Computed values

compound	space group	system	theory	remark	result
Co (cobalt metal)	P63/mmc, #194	phosphorus atoms randomly occupying cobalt lattice sites, 12.0 per 100 lattice sites, begun with parallel moments	PBEsol	-	N(EF) 0.93 states/(eV atom)
the gas-phase dissociative electron attachment e⁻ + Cu(nacnac)(CO) → Cu(CO) + nacnac⁻	-	nacnac: N,N'-dimethyl-2,4-pentanediiminato	B2GP-PLYP-D3(BJ)//ωB97X-D3(BJ)	not checked against measurements	minimum energy thermochemically required for the reaction at 0 K 3.10 eV
InGaZnO4 (amorphous, low density, 4.75 g/cm³)	-	Zn atom (bonded to 4 O; 2.66 Å from the defect) at interstitial H (charge -1; as H on metal; nearest metals Zn at 1.6 Å, In at 2.5 Å, Zn at 2.7 Å, Zn at 3.0 Å and In at 3.1 Å)	r2SCAN	such values missed their lab check; a learned potential made the glass; usually not the lowest form at this charge; includes a lasting rearrangement of the glass	⁶⁷Zn NQCC (C_Q) -19.3 MHz; electric-field-gradient (EFG) asymmetry η 0.73
HfO2 (hafnium(IV) oxide)	Pca21, #29	Vac_O defect, on the O site with 4 Hf neighbours at a mean 2.18 Å, net spin 0 μB at charge +2 and 1 μB at charge +1, in a metastable form at charge +1	r2SCAN	such values missed their lab check	Franck–Condon energy EFC in final charge state +2, from the ground-state geometry of initial charge state +1 1.32 eV; S (q = +2, from the q = +1 geometry) 61; effective phonon energy at charge +2, +2/+1 configuration coordinate 18 meV; Franck–Condon energy EFC in final charge state +1, from the ground-state geometry of initial charge state +2 1.38 eV; S (q = +1, from the q = +2 geometry) 57; effective phonon energy at charge +1, +2/+1 configuration coordinate 20 meV
alpha-quartz silicon(IV) oxide	-	O_i defect, charge +1, spin 1/2, about C1 symmetry, nucleus: Si with 4 O at 1.60 to 1.64 Å, 3.92 Å from the atom with the most spin	r²SCAN on HSE06 geometries	the isotropic part lacks core polarization	isotropic HFCC of ²⁹Si 0.90 MHz; ²⁹Si dipolar hyperfine coupling T (A∥ = a_iso + 2T) -0.28 MHz
CeO2 (ceric oxide)	Fm-3m, #225	fluorite-type structure, in shear on (001) along [110], other stresses relaxed	PBEsol	not checked against measurements; in r2SCAN an instability sets in before the peak	shear strain (engineering) at peak stress 28 %
Mo((CH3)3CN)2(HN(CH3)2)(NH2) adsorbed on Mo/N-terminated β-Mo2N(001)	-	-	rev-vdW-DF2	this method missed its lab check; the program warned about an electronic state	E_f (vs. Mo(s), CH4(g), NH3(g), H2(g)) 3.37 eV
the gas-phase reaction Al(N(CH3)2)2Cl → AlH(N(CH3)2)Cl + CH3NCH2	-	-	transition-state theory on ωB97M-V//PBE0-D3(BJ) with Lindemann falloff	this method missed its lab check on main-group rates	log10 of the first-order rate constant in s⁻¹ at 300 °C under 100 Pa of N2 -2.7
BaGaGe	P63/mmc, #194	r2SCAN structure	LAK	-	mean Fermi velocity vF 4.88 ×10⁵ m/s
PhSH adsorbed on bare monoclinic WO3(001)	-	coverage 0.92 per nm², intact	r²SCAN+rVV10	-	net charge of the adsorbed species by Bader partitioning 0.16 e; change in vacuum level on adsorption -0.75 eV
rutile germanium(IV) oxide	P42/mnm, #136	N_O defect, charge 0, spin 1/2, about C2v symmetry, nucleus: Ge with 6 O at 1.88 to 1.91 Å, 4.35 Å from the atom with the most spin	PBEsol on HSE06 geometries	the isotropic part lacks core polarization	⁷³Ge isotropic HF parameter a 1.54 MHz; ⁷³Ge dipolar hyperfine constant T (A∥ = a_iso + 2T) 0.03 MHz
w-AlN:Nd with Nd at 8.33% of cation sites	-	stress-free, one quasi-random Al44Nd4N48 cell, single domain	PBEsol	not checked against measurements	second-order elastic constant C11 322 GPa; second-order elastic constant C12 133 GPa; second-order elastic constant C13 111 GPa; second-order elastic constant C33 311 GPa; second-order elastic constant C44 93 GPa
w-GaN:Y with Y at 16.7% of cation sites	-	(0001) film at +3% biaxial strain, one quasi-random Ga40Y8N48 cell	r²SCAN+rVV10	this method missed its lab check	ion-clamped dielectric constant perpendicular to c 5.99; εzz^∞ (z ∥ c) 5.93
gaseous In(NH2)	-	name: amidoindium	PBE0-D3(BJ)//ωB97X-D3(BJ)	not checked against measurements	vertical ionization energy 8.52 eV; AIE 7.81 eV
SnF2Cl⁻(g) → SnFCl(g) + F⁻(g)	-	-	ωB97M-V//ωB97X-D3(BJ)	not checked against measurements	reaction energy for dissociation at 0 K 3.53 eV
In2O3 in the amorphous phase	-	In atom (bonded to 5 O; 3.97 Å from the defect) at interstitial H (charge -1; as H on metal; nearest metals In at 1.9 Å, In at 2.0 Å, In at 2.8 Å, In at 2.8 Å and In at 3.3 Å)	r2SCAN	not checked against measurements; a learned potential made the glass; usually not the lowest form at this charge; without the cell's charged background, about 0.2 eV higher per unit of positive charge; with the core hole its sign may differ	initial-state contribution to the In 1s binding energy shift from the average over In atoms in the defect-free film 0.05 eV; initial-state ΔBE(In 1s) vs. the same atom without the defect -0.04 eV
hydroxylated α-Al2O3(0001) with a bridging OH density of 15.3 nm⁻²	-	band of the Al-O stretch of OH bonded to two Al and Hf (mixed with the motion of the slab's own bonds; skeletal bend at Al bonded to six O; one mode per cell) at the reacting site before the step O-HfCl3* + H2O → O-HfCl2(OH)* + HCl (earlier: HfCl4 binds at O-H and loses Cl as HCl), 1.4 nm² cell	rev-vdW-DF2	-	⟨d⟩ of the stretching bonds 1.870 angstrom
gas-phase reaction Ti(NiPr2)(OMe)3 → Ti(NHiPr)(OMe)3 + propene	-	-	ωB97M-V//PBE0-D3(BJ)	not checked against measurements	heat of reaction at 298 K (ΔH, negative if exothermic) 72.0 kJ mol⁻¹; reaction free energy at 298 K and 1 bar 17 kJ mol⁻¹; reaction free energy at 500 K and 1 bar -22 kJ mol⁻¹; reaction free energy at 700 K and 1 bar -61 kJ mol⁻¹
isolated Mn⁰–Kr⁰ atom pair	-	lowest electronic state found, relative to the separate atoms	scalar-relativistic MP2	not checked against measurements	interatomic potential energy U(r) at r = 2.6 Å 0.699 eV; interatomic potential energy U(r) at r = 2.8 Å 0.427 eV; interatomic potential energy U(r) at r = 3 Å 0.254 eV; interatomic potential energy U(r) at r = 3.25 Å 0.123 eV; interatomic potential energy U(r) at r = 3.5 Å 0.050 eV; interatomic potential energy U(r) at r = 3.75 Å 0.012 eV
gas-phase reaction Te(OEt)2 + NH3 → Te(NH2)(OEt) + EtOH	-	-	CCSD(T)//PBE0-D3(BJ)	not checked against measurements; the barrier from the reactants' complex may be much higher	single-step enthalpy of the transition state relative to separated reactants at 298 K 77.0 kJ mol⁻¹
reaction Ti(CH3CH(CH3)O)2N* + H* → Ti(CH3CH(CH3)O)N* + CH3CH(CH3)OH* on N/Ti-terminated TiN(100)	-	-	harmonic transition-state theory on r²SCAN+rVV10//rev-vdW-DF2	the same calculation in rev-vdW-DF2 missed its lab check on barriers; the saddle is only one stage's, and another may be higher; DFT didn't follow the whole path	log10 of the forward rate constant in s⁻¹ at 200 °C, per site at unit coverages -10.6; log10 of the forward rate constant in s⁻¹ at 300 °C, per site at unit coverages -6.5; log10 of the forward rate constant in s⁻¹ at 400 °C, per site at unit coverages -3.6
bare (0001)-oriented Ru	-	band of the antisymmetric Ru-O stretch of O bonded to three Ru (2 modes per cell) at the reacting site after the step MoO2Cl2 → MoOCl2* + O*, 1.0 nm² cell	PBEsol	not checked against measurements; the product may have lower forms	IR intensity per cell from the dynamic dipole normal to the surface 0.0 km/mol
O-atom loss on electron ionization of gaseous SbOBr3 (products: SbBr3⁺ + O + 2 e⁻)	-	-	r²SCAN-D4//ωB97X-D3(BJ)	not checked against measurements	minimum energy thermochemically required for the reaction at 0 K 12.04 eV
a-InZnO (In:Zn = 1:5)	-	O atom (bonded to 1 In and 3 Zn at 1.88 to 2.22 Å), defect-free, quenched sample 1	LAK on r²SCAN geometries	such values missed their lab check; a learned potential made the glass	¹⁷O NMR quadrupolar coupling parameter C_Q 4.91 MHz